Simulation summary

Q: What does band alignment (HSE06, as a correction to r2SCAN) give for the Al<sub>2</sub>SrBaGe<sub>2</sub>N<sub>6</sub>(110) surface (space group No. 26) (against: GaN) (remark: about 0.9 eV more on a face of like energy)?
A: The HSE06 VBO for holes coming from GaN is -3.29 eV and the minimum band offset relative to GaN (HSE06) is -3.29 eV.